{"compound": "diamond-cubic elemental silicon", "system": "diffusion of the Ga_Si-V_Si complex, charge state 0, unpaired electrons: 1", "method": "r2SCAN", "remark": "this method missed its lab check", "3D migration barrier [eV]": 1.36}
{"compound": "chalcopyrite zinc germanium diarsenide", "system": "substitutional vanadium impurity at the zinc site, at the chemical potential limit most favorable to the defect", "method": "r²SCAN with HSE06 band edges", "defect formation energy at mid-gap [eV]": 1.28}
{"compound": "AlGaInSb3", "space_group": "#44", "system": "substitutional nickel impurity at the gallium site, at the chemical potential limit most favorable to the defect", "method": "r²SCAN+rVV10 with HSE06 band edges", "formation energy at the VBM for charge state 0 [eV]": 2.01, "formation energy at the VBM for charge state -1 [eV]": 2.16, "formation energy at the VBM for charge state -2 [eV]": 2.90, "formation energy at the VBM for charge state -3 [eV]": 4.23}
{"compound": "Na3AsS3", "space_group": "P213", "system": "Gd on Na's site, site 4a at 0.82 0.82 0.82", "method": "r²SCAN with HSE06 band edges", "remark": "further charges may be stable; 4f levels left out", "(+1/0) charge transition level above the VBM [eV]": 1.89, "(+1/0) charge transition level below the CBM [eV]": 1.54}
{"compound": "parkerite-type Bi2Rh3Se2", "method": "r2SCAN", "minimum Rh–Se interatomic distance [Å]": 2.41, "minimum Rh–Bi interatomic distance [Å]": 2.74}
{"compound": "AgHg2InS4", "space_group": "I-42m", "system": "(001) surface, ending in half a plane of Hg over 2 S, from the bulk band edges", "method": "r²SCAN+rVV10", "electron affinity (EA) [eV]": 5.29}
{"compound": "HfZrO4", "space_group": "Cmmm", "system": "Ti on Zr's site", "method": "DD-RSH-CAM", "(+2/+1) charge transition level above the VBM [eV]": 1.07, "(+2/+1) charge transition level below the CBM [eV]": 5.38, "(+1/0) charge transition level above the VBM [eV]": 1.55, "(+1/0) charge transition level below the CBM [eV]": 4.90, "(0/-1) charge transition level above the VBM [eV]": 3.80, "(0/-1) charge transition level below the CBM [eV]": 2.65}
{"compound": "CdGe0.125Si0.875P2", "space_group": "#122", "system": "random solid solution", "method": "r2SCAN", "E_mix [meV/atom]": 0.5, "alloy interaction parameter [eV per shared site]": 0.018, "mass density [g cm⁻³]": 4.04, "departure of the cell volume from Vegard's law (positive if larger) [%]": 0.0}
{"compound": "cubic yttrium sesquioxide", "space_group": "#206", "system": "substitutional silicon impurity at the yttrium site neighboring a substitutional silicon impurity at the yttrium site", "method": "r2SCAN", "remark": "the host may rearrange around Si_Y–Si_Y(0)", "metastable (+1/0) charge transition level above the VBM [eV]": 3.61, "metastable (0/-1) charge transition level above the VBM [eV]": 4.31}
{"compound": "fergusonite LaNbO4", "space_group": "C2/c", "system": "O vacancy, site 8f at 0.15 0.29 0.66, in the growth that favours it most", "method": "r²SCAN with HSE06 band edges", "remark": "further charges may be stable", "defect formation energy at mid-gap [eV]": -0.16}
{"compound": "monoclinic lanthanum orthotantalate", "system": "tantalum antisite on the lanthanum site", "method": "r²SCAN with HSE06 band edges", "remark": "further charges may be stable", "(+2/+1) charge transition level above the VBM [eV]": 4.29, "(+2/+1) charge transition level below the CBM [eV]": 0.73}
{"compound": "NbSeCl3", "space_group": "P2/c", "system": "Cl vacancy, site 4g at 0.36 0.29 0.07", "method": "r²SCAN+rVV10 with HSE06 band edges", "unpaired electron count at charge +1": 0.00, "unpaired electron count at charge 0": 1}
{"compound": "Bi4Cu3La3", "space_group": "#220", "system": "bismuth–copper anti-site defect pair, charge: 0", "method": "r²SCAN+rVV10", "close anti-site pair energy [eV]": 4.62}
{"compound": "barium hexaselenodiphosphate(IV) (Ba2P2Se6)", "space_group": "#14", "system": "substitutional oxygen impurity at the selenium site, Wyckoff position 4e (0.15, 0.2, 0.96), at the chemical potential limit most favorable to the defect", "method": "r²SCAN+rVV10 with HSE06 band edges", "remark": "further charges may be stable", "formation energy at the VBM for charge state +1 [eV]": 0.42, "formation energy at the VBM for charge state 0 [eV]": 0.58}
{"compound": "alpha-aluminum(III) oxide", "space_group": "#167", "system": "oxygen monovacancy neighboring a substitutional carbon impurity at the aluminum site", "method": "r2SCAN", "remark": "C_Al–v_O(+3) may not be converged; C_Al–v_O can rearrange into a lower defect", "(+3/+1) charge transition level above the VBM [eV]": 2.15}
{"compound": "L12 Tl3Y", "system": "copper dissolved at low concentration", "method": "r2SCAN", "remark": "it replaces Tl", "solution energy at the solubility limit [eV]": 0.78, "volume change [Å³ per solute atom]": -14.6}